| crystal | space group | system | method | remark | result |
|---|---|---|---|---|---|
| the gas-phase dissociative electron attachment e⁻ + W(CO)4(thf) → W(CO)3(thf)⁻ + CO | - | thf: tetrahydrofuran | B2GP-PLYP-D3(BJ)//ωB97X-D3(BJ) | not checked against measurements | thermochemical threshold energy at 0 K 1.06 eV |
| cubic C | Fd-3m | B_C–Hᵢ pair, net spin 0 μB at charge 0 and 1 μB at charge -1 | DD-r²SCAN | the pair isn't bound at some charges; other motions may carry the capture; one vibration describes it poorly; from an extrapolated curve; such barriers missed their lab check, and real ones can be far lower | Marcus capture barrier (hole capture at charge -1) 0.42 eV |
| β-Ga₂O₃ | - | N_O–V_O pair, on the O site with 4 Ga neighbours at a mean 2.01 Å and the O site with 4 Ga neighbours at a mean 2.01 Å, net spin 1 μB at charge +2 and 0 μB at charge +1, in a metastable form at charge +2 | r²SCAN | from an extrapolated curve; such values missed their lab check | relaxation energy (charge +2, from the geometry of charge +1) 0.99 eV; Huang Rhys factor (charge +2, from the geometry of charge +1) 28 |
| WS₂ (2H, freestanding monolayer, 2% biaxial tension) with P in place of one S atom | - | - | dielectric-dependent range-separated hybrid r²SCAN | such values missed their lab check | transition level above valence band (0/-1) 0.94 eV; transition level below conduction band (0/-1) 1.48 eV; transition level relative to the vacuum level (0/-1) -5.38 eV |
| nitrogen vacancy near the Al₂SiO₅/GaN(0001) interface | - | 1.5 Å into the GaN from interface 1, the Ga face, (0001), of GaN against Al2SiO5, at a site bonded to 4 Ga, Fermi level at the VBM of GaN, against N2 molecules | HSE06 | one site in one model; the defect moves or rebonds away from this site; includes a wider rearrangement of the stack; not converged with the cell's size; not checked against measurements | formation energy (charge +3) -4.22 eV; formation energy (charge +2) -1.54 eV |
| H elimination from adsorbed cyclo[CH₂CH₂CH₂CH₂CH₂CH₂] to cyclo[CH₂CH₂CH₂CH₂CH₂CH]* and H* on the tetragonal MoSi₂(110) surface terminated by both Mo and Si | - | - | harmonic transition-state theory on rev-vdW-DF2 | this method missed its lab check on barriers | log10 of the forward rate constant in s⁻¹ (200 °C) 2.8; log10 of the forward rate constant in s⁻¹ (300 °C) 4.5; log10 of the forward rate constant in s⁻¹ (400 °C) 5.7; log10 of the backward rate constant in s⁻¹ (300 °C, per site at unit coverages) 7.2; log10 of the reaction probability per collision from the gas (300 °C) -5.5 |
| gaseous PMe2 | - | name: dimethylphosphorus | binary-encounter-Bethe (BEB) theory on G0W0 levels//ωB97X-D3(BJ) | not checked against measurements | total electron-impact ionization cross section at 10 eV 0.275 Å²; total electron-impact ionization cross section at 12 eV 0.882 Å²; total electron-impact ionization cross section at 15 eV 2.03 Å²; total electron-impact ionization cross section at 20 eV 4.54 Å²; total electron-impact ionization cross section at 30 eV 7.90 Å²; total electron-impact ionization cross section at 50 eV 10.3 Å² |
| [WO₂(C₂H₄O₂)(OH)(H₂O)]− in water | - | distorted octahedral, singlet, ligand bound by 2 alcohol O; ligand, in any protonation state: ethylene glycol | ωB97M-V/SMD//B3LYP-D4 with no outer waters | - | intrinsic atomic orbital charge on W 2.04 e; intrinsic atomic orbital charge on the ethylene glycol ligand -1.02 e; mean intrinsic atomic orbital charge per oxo ligand -0.81 e; intrinsic atomic orbital charge on the hydroxide ligand -0.47 e; intrinsic atomic orbital charge on the water ligand 0.08 e; intrinsic atomic orbital charge on the most positive H 0.421 e |
| amorphous SiO2 | - | one HF molecule, at one cell's bottleneck, in a ring of 9 Si and 9 O atoms, centred 2.34 Å from the nearest atom of the undisturbed glass, closest contact H to O 1.68 Å | transition-state theory on r²SCAN+rVV10 | not checked against measurements; a learned potential made the glass; may hold only below about 10^4 Pa; uncertain by an order of magnitude or more; a real film may be far more permeable | log10 of the permeability in mol/(m s Pa) (that cell's, dilute gas, 25 °C) -15.4 |
| amorphous In-Ga oxide (In:Ga = 2:1) | - | In atom (bonded to 6 O; 3.64 Å from the defect) at interstitial H (charge -1; as H on metal; nearest metals In at 2.0 Å, In at 2.0 Å, Ga at 3.0 Å, Ga at 3.2 Å and In at 3.5 Å) | r²SCAN | not checked against measurements; a learned potential made the glass; usually not the lowest form at this charge; includes a lasting rearrangement of the glass; without the cell's charged background, about 0.2 eV higher per unit of positive charge; with the core hole its sign may differ | initial-state In 1s binding-energy shift (relative to its element's mean in the defect-free film) -0.45 eV; initial-state In 1s binding-energy shift (relative to the same atom without the defect) 0.01 eV |
| P_Si point defect near the Si₄O₅N₂/Si(001) interface | - | 1.6 Å into the amorphous Si4O5N2 from interface 2, at a site bonded to 1 N + 3 O, Fermi level at the VBM of Si, against black P and Si | HSE06 | one site in one model; includes a wider rearrangement of the stack; not checked against measurements | formation energy (charge 0) 3.70 eV; formation energy (charge -1) 5.08 eV |
| m-HfO₂ | - | Nb_Hf–Si_Hf pair, net spin 1 μB at charge -2 and 2 μB at charge -3 | DD-r²SCAN | may be a broken-symmetry spin state; the pair isn't bound at some charges; such barriers missed their lab check, and real ones can be far lower | classical capture barrier from the configuration-coordinate curves (electron capture at charge -2) 0.05 eV; Marcus capture barrier (electron capture at charge -2) 0.05 eV |
| clean (100) surface of TiN | - | F atom (bonded to C, and to Ti of the surface; one of 2 alike) of intact adsorbed CH2F2, coverage 0.86 per nm² | RPBE ΔSCF on r²SCAN+rVV10 geometries | its lab check passed, but had no case like this; the hole is probably overscreened in this small cell | core-level F 1s binding energy (from the Fermi level, calibrated to one measured line) 688.74 eV |
| amorphous indium-zinc oxide (1:5 In:Zn) | - | O atom (neighbours Zn at 1.95 Å (which has 4 O), Zn at 1.95 Å (4 O), Zn at 2.03 Å (5 O), Zn at 2.29 Å (4 O); 3.33 Å from the defect) at an O vacancy holding one H (charge +1; as H on metal; the missing O was bonded to 1 In and 3 Zn; nearest metals Zn at 2.1 Å, Zn at 2.2 Å, Zn at 2.4 Å, In at 2.4 Å and Zn at 3.1 Å) | LAK ΔSCF on r²SCAN geometries | not checked against measurements; a learned potential made the glass; without the cell's charged background, about 0.2 eV higher per unit of positive charge | core-level O 1s binding-energy shift (relative to its element's mean in the defect-free film) 0.06 eV |
| reaction IrCl(CO)3* → Ir(CO)3* + Cl* on Si-terminated IrSi(011) (axes b < a < c) precovered with 7.6 Cl per nm² | - | 1.57 nm² cell | rev-vdW-DF2 | this method missed its lab check on clean surfaces' barriers; a bond is so stretched that an adsorbate may be little more than its pieces; the layer rearranges into a higher form than its reference, and a lower one may exist; an adsorbed state may be short-lived; it may split as it lands; the barrier may be far too high, as the path may not begin at the reactant's lowest pose | activation barrier from the adsorbed reactant 0.85 eV |
| aqueous-phase reaction Ti(OH)₃-OTi(OH)₃ + H2C2O4 breaking the Ti-O bond (cluster model of TiO₂) | - | 3 further explicit waters, etchant at 1 mol/L, a path on which the metal first binds the new group | LC-ωPBE-D3(BJ)/SMD//B3LYP-D4 | this method missed its lab check; the change with temperature is unreliable; the metal has fewer neighbors than in many solids, so may react far more easily than its film; the metal may hold too few waters; ωB97M-V's barriers on metals are below measured ones; forms with a further bridge, which can be much lower, were left out | log10 of the Eyring rate per bond in s⁻¹ (80 °C, 1 mol/L of etchant) 5.4 |
| Si-I | - | N_Si–Cᵢ pair, net spin 1 μB at charge 0 and 0 μB at charge -1 | HSE06 | such barriers missed their lab check, and real ones can be far lower | classical capture barrier from the configuration-coordinate curves (electron capture at charge 0) 0.00 eV; Marcus capture barrier (electron capture at charge 0) 0.00 eV; Marcus capture barrier (hole capture at charge -1) 1.01 eV |
| amorphous indium-gallium oxide (1:5 In:Ga) | - | O atom (bonded to 3 Ga; 2.93 Å from the defect) at an O vacancy holding one H (charge -1; as H on metal; the missing O was bonded to 3 Ga; nearest metals Ga at 2.0 Å, Ga at 2.2 Å, Ga at 2.2 Å, Ga at 3.4 Å and In at 3.5 Å) | r²SCAN | such values missed their lab check; a learned potential made the glass; it may ionize in a larger cell; metals trap two of the electrons, and in HSE06 such forms are almost never as stable as charge +1 | quadrupole coupling C_Q of ¹⁷O 6.41 MHz; field-gradient asymmetry η 0.64 |
| periclase (MgO) | - | interstitial S (Sᵢ) diffusion, path: the lowest for long-range travel within one plane, charge +2 | r²SCAN | a rival form or path lies close; not checked against measurements | migration barrier at a hydrostatic volume change of -1.5% 0.303 eV; migration barrier at a hydrostatic volume change of +1.5% 0.373 eV; migration barrier at -2% biaxial strain in the (001) plane in the most favourable orientation 0.272 eV; migration barrier at +2% biaxial strain in the (001) plane in the most favourable orientation 0.349 eV; migration barrier at -1% strain under uniaxial stress along [110] in the most favourable orientation 0.336 eV; migration barrier at +1% strain under uniaxial stress along [110] in the most favourable orientation 0.304 eV |
| NH3 adsorbed on Ir(100) | - | - | RPBE//rev-vdW-DF2 | the same calculation in rev-vdW-DF2 missed its lab check | adsorption energy (negative if bound) -0.86 eV |
| cubic Ru | Fm-3m | in shear on (001) along [110], other stresses relaxed | PBEsol | not checked against measurements; in r2SCAN an instability sets in before the peak | engineering shear strain at the peak stress 21 % |
| tetragonal ZrSiO₄ | I4₁/amd | V_Si, net spin 0 μB at charge -2 and 1 μB at charge -3, in a metastable form at charge -2 | HISS | one charge is never the lowest (negative U); a lower electronic state was found; one vibration describes it poorly; such barriers missed their lab check, and real ones can be far lower | classical capture barrier from the configuration-coordinate curves (hole capture at charge -3) 0.10 eV; Marcus capture barrier (hole capture at charge -3) 0.11 eV |
| free-standing ZrO₂ slab (parent phase: antipolar orthorhombic Pbca, orientation: (001), cation layers: 6) | - | indexed on a 10.1 × 5.3 × 5.1 Å cell, bare, doped with 1 Ti for Zr per 53 Å² cell, dopants in the outermost cation layer | PBEsol on r²SCAN+rVV10 geometries | not checked against measurements | solution energy (taking up rutile TiO2 and giving off monoclinic ZrO2) -0.429 eV per Ti; change on doping in the vacuum-level step (face near the dopants minus far face) 0.17 eV |
| F⁻-induced Ti–O bond scission in the TiO₂ model cluster TiF₃-OTi(OH)₃ in water | - | 3 further explicit waters, etchant at 1 mol/L, a path on which the metal first binds the new group | LC-ωPBE-D3(BJ)/SMD//B3LYP-D4 | this method missed its lab check; the change with temperature is unreliable; the metal has fewer neighbors than in many solids, so may react far more easily than its film; the metal may hold too few waters; ωB97M-V's barriers on metals are below measured ones; forms with a further bridge, which can be much lower, were left out | log10 of the Eyring rate per bond in s⁻¹ (80 °C, 1 mol/L of etchant) 5.5 |